Computed values

Task: estimate the MACE-MPA-0 (machine-learned potential) result for Al3Te4 (space group Fd-3m, #227).
Answer: shear modulus (Hill average) 21.19 GPa, Young's modulus (Hill average) 55.78 GPa, elastic constant C11 66.06 GPa, elastic constant C12 42.99 GPa, elastic constant C44 31.80 GPa and Poisson's ratio (Hill average) 0.317

Q: What does WC give for Ni4BC (space group I422)?
A: The density of states within about 0.2 eV of the Fermi level is 0.543 states/eV per atom.